Simulation summary

r²SCAN predicts that a Ga atom (bonded to 5 O; to 4 O without the defect; 3.92 Å from the defect) at an O vacancy holding two H (charge 0; as two H on metals; the missing O was bonded to 2 In and 1 Ga; nearest metals Ga at 1.7 Å, In at 2.0 Å, In at 2.4 Å, Ga at 3.3 Å and Zn at 3.8 Å) in reduced-density amorphous InGaZnO4 (ρ = 4.75 g cm⁻³) (remark: not checked against measurements; a learned potential made the glass; with the core hole its sign may differ) has an initial-state contribution to the Ga 1s binding energy shift from the average over Ga atoms in the defect-free film of 0.14 eV and an initial-state contribution to the Ga 1s binding energy shift, referenced to the same atom with no defect present of -0.05 eV.